RuO2 (space group P42/mnm), +1% uniaxial strain along [001]
functional: PW91
density of states within about 0.2 eV of the Fermi level: 0.573 states/eV per atom
energy relative to the unstrained cell: 1.261 meV/atom
uniaxial stress, positive in tension: 3.983 GPa

TiS2 (space group P-3m1), +3% (0001) biaxial strain
functional: PBEsol
remark: doubtful
density of states within about 0.2 eV of the Fermi level: 0.156 states/eV per atom

LiCaPb2 (space group F-43m)
functional: PBEsol
density of states within about 0.2 eV of the Fermi level: 0.439 states/eV per atom
mean Fermi velocity: 6.142 10⁵ m/s

VRh2Sn (space group I4/mmm), +1% (001) biaxial strain
functional: SCAN
density of states within about 0.2 eV of the Fermi level: 0.674 states/eV per atom
mean Fermi velocity: 3.165 10⁵ m/s
spin polarisation near the Fermi level: 60.41 %
largest spin moment on one atom: 1.672 μB
energy relative to the unstrained cell: 2.019 meV/atom
mean in-plane stress, positive in tension: 2.479 GPa